DFT results

Pd incorporated on the Ru sublattice (site 1 of 2) in Al₆CoRh₂Ru₃ (space group C2/m) (1 in 6) was studied in r2SCAN meta-GGA, where its substitution energy equals -0.59 eV. Within PET-OMat-S (machine-learned potential), La substituting for Hf in Hf3Zn3N (space group Fd-3m) (1 in 12) is found to have a substitution energy of 1.57 eV. Rh incorporated on the Ir sublattice in IrNiCuS₄ (space group Imma) (1 in 4) was studied in r2SCAN meta-GGA, where its substitution energy equals -0.26 eV. Hg incorporated on the In sublattice in wolframite NbInO₄ (1 in 4) was studied in DFT-LDA (remark: doubtful: it includes the strain energy of another functional's geometry), where its substitution energy equals 4.10 eV. Within r²SCAN+D3(BJ)-ATM, Sn incorporated on the Ga sublattice in a sheet of GaSF (1 in 12) (remark: doubtful: it includes the strain energy of another functional's geometry) is found to have a substitution energy of 2.03 eV. Ir incorporated on the Bi sublattice (site 2 of 2) in GeBi₄Te₇ (space group P-3m1) (1 in 12) was studied in rVV10, where its substitution energy equals 1.07 eV. Within DFT-LDA, Al incorporated on the Si sublattice in Ti₅Si₂Bi (space group Fmmm) (1 in 8) (remark: doubtful: it includes the strain energy of another functional's geometry) is found to have a substitution energy of 1.57 eV. P incorporated on the N sublattice in Rh₂LaSi₂N (space group I4/mmm) (1 in 5) was studied in HSE06 hybrid DFT (remark: doubtful: it includes the strain energy of another functional's geometry), where its substitution energy equals 1.99 eV. Within r2SCAN meta-GGA, Co incorporated on the Ru sublattice in Ru₂MnAs (space group Fm-3m) (1 in 16) is found to have a substitution energy of 0.12 eV. Within r2SCAN meta-GGA, Si incorporated on the Sb sublattice in MnFrSb (space group P4/nmm) (1 in 8) is found to have a substitution energy of 1.92 eV. Si substituting for P (site 1 of 6) in InAlP2 (space group Pm) (1 in 12) was studied in PET-OMAD-S (machine-learned potential), where its substitution energy equals 1.79 eV. Within HSE06 hybrid DFT, Bi substituting for Se (site 4 of 4) in MgCd2SSe2 (space group Cm) (1 in 12) (remark: doubtful: it includes the strain energy of another functional's geometry) is found to have a substitution energy of 3.40 eV.